First-principles data

TASK gives the Bi2MgBa (100) surface in P4/nmm (slab thickness = 9.3 Å) an electron affinity of 3.0 eV. PBEsol gives the AlCuIrTi (110) surface in F-43m (slab thickness = 6.4 Å) a work function of 4.4 eV. r2SCAN gives La8AgSn2 in C2/m a computed band gap of 0.0 eV. PET-OMat-S (machine-learned potential) gives a neutral vacant S site (Va_S) (next to 1 Nb and 2 Zr) in NbZr3S8 in R-3m (24-atom supercell, elemental reference states) (remark: doubtful: it includes the strain energy of another functional's geometry) a defect formation energy of 2.9 eV.